Calculated properties

Within hybrid DFT (HSE06), Ti6CoPt [I4/mmm] (-2% biaxial strain in the (001) plane) (remark: doubtful: the average over energy may be far from the value at the Fermi level itself, and can even change the other way) is found to have a DOS near E_F (about ±0.2 eV) of 0.840 states/eV per atom.